First-principles data

Sr2RhRuO8 (P1)
functional: DFT-r2SCAN
occupation n_4d per Rh atom: 6.7
occupied Rh 4d band center relative to the valence band maximum: -3.93 eV
occupation n_4d per Ru atom: 5.3
occupied Ru 4d band center relative to the valence band maximum: -5.45 eV
occupation n_2p per O atom: 4.8
occupied O 2p band center relative to the valence band maximum: -2.75 eV

RbScO2 (P63/mmc)
functional: DFT-r2SCAN
occupation n_4p per Rb atom: 5.9
occupied Rb 4p band center relative to the valence band maximum: -10.14 eV
occupation n_3d per Sc atom: 1.2
occupied Sc 3d band center relative to the valence band maximum: -1.80 eV
occupation n_2p per O atom: 5.1
occupied O 2p band center relative to the valence band maximum: -1.34 eV

BaZnWF7 (P2_1/c)
functional: r2SCAN+U
occupation n_2p per F atom: 5.7
occupied F 2p band center relative to the valence band maximum: -4.97 eV

Mn2PtAuSb2 (R3m)
functional: DFT-r2SCAN
occupation n_3d per Mn atom: 5.4
centre of gravity of the occupied Mn 3d states with respect to the Fermi energy: -3.54 eV
occupation n_5d per Pt atom: 9.1
centre of gravity of the occupied Pt 5d states with respect to the Fermi energy: -4.05 eV
occupation n_5d per Au atom: 9.6
centre of gravity of the occupied Au 5d states with respect to the Fermi energy: -5.80 eV

Tl2V5O13 (I4mm)
functional: r2SCAN+U
occupation n_6s per Tl atom: 1.9
occupied Tl 6s band center relative to the valence band maximum: -3.70 eV
occupation n_6p per Tl atom: 0.4
occupied Tl 6p band center relative to the valence band maximum: -4.40 eV
occupation n_3d per V atom: 2.9
occupied V 3d band center relative to the valence band maximum: -4.60 eV

Y2TaIr4Ge3 (P-4m2)
functional: DFT-r2SCAN
occupation n_4d per Y atom: 2.0
centre of gravity of the occupied Y 4d states with respect to the Fermi energy: -2.79 eV
occupation n_5d per Ta atom: 3.9
centre of gravity of the occupied Ta 5d states with respect to the Fermi energy: -3.16 eV
occupation n_5d per Ir atom: 8.1
centre of gravity of the occupied Ir 5d states with respect to the Fermi energy: -3.31 eV

BaPa2N4 (Fd-3m)
functional: DFT-r2SCAN
occupation n_5p per Ba atom: 5.9
occupied Ba 5p band center relative to the valence band maximum: -11.37 eV
occupation n_6d per Pa atom: 2.0
occupied Pa 6d band center relative to the valence band maximum: -2.20 eV
occupation n_5f per Pa atom: 1.6
occupied Pa 5f band center relative to the valence band maximum: -0.86 eV

Mn4FeCo10Si5 (R-3m)
functional: DFT-r2SCAN
occupation n_3p per Si atom: 3.2
centre of gravity of the occupied Si 3p states with respect to the Fermi energy: -4.84 eV

K3Y(PO4)2 (P-3m1)
functional: DFT-r2SCAN
occupation n_2p per O atom: 5.1
occupied O 2p band center relative to the valence band maximum: -2.46 eV

SrLa4Se5 (C2/m)
functional: r2SCAN+rVV10
occupation n_5d per La atom: 2.1
occupation n_4f per La atom: 0.2
centre of gravity of the occupied La 4f states with respect to the Fermi energy: -2.42 eV
occupation n_4p per Se atom: 4.6
centre of gravity of the occupied Se 4p states with respect to the Fermi energy: -4.37 eV

C6H10Cu2N20 (P2_1/c)
functional: r2SCAN+rVV10
occupation n_1s per H atom: 0.7
occupied H 1s band center relative to the valence band maximum: -6.16 eV

Heusler Fe2TiSn (Fm-3m)
functional: DFT-r2SCAN
occupation n_5p per Sn atom: 3.3
centre of gravity of the occupied Sn 5p states with respect to the Fermi energy: -3.78 eV

AgMnPtO6 (C2/c)
functional: DFT-r2SCAN
occupation n_4d per Ag atom: 9.2
centre of gravity of the occupied Ag 4d states with respect to the Fermi energy: -3.62 eV
occupation n_3d per Mn atom: 4.8
centre of gravity of the occupied Mn 3d states with respect to the Fermi energy: -3.53 eV
occupation n_5d per Pt atom: 7.2
centre of gravity of the occupied Pt 5d states with respect to the Fermi energy: -4.81 eV

Sc4NiCu2Ga (R-3m)
functional: DFT-r2SCAN
occupation n_4s per Ga atom: 1.3
centre of gravity of the occupied Ga 4s states with respect to the Fermi energy: -6.63 eV
occupation n_4p per Ga atom: 2.9
centre of gravity of the occupied Ga 4p states with respect to the Fermi energy: -2.31 eV

Cu2NiAl (Pmmn)
functional: DFT-r2SCAN
occupation n_3d per Cu atom: 9.7
centre of gravity of the occupied Cu 3d states with respect to the Fermi energy: -3.45 eV
occupation n_3d per Ni atom: 9.0
centre of gravity of the occupied Ni 3d states with respect to the Fermi energy: -1.78 eV
occupation n_3p per Al atom: 2.7
centre of gravity of the occupied Al 3p states with respect to the Fermi energy: -4.11 eV

GdRhIn2 (Cmcm)
functional: DFT-r2SCAN
occupation n_5s per In atom: 1.0
centre of gravity of the occupied In 5s states with respect to the Fermi energy: -6.13 eV
occupation n_5p per In atom: 2.1
centre of gravity of the occupied In 5p states with respect to the Fermi energy: -2.88 eV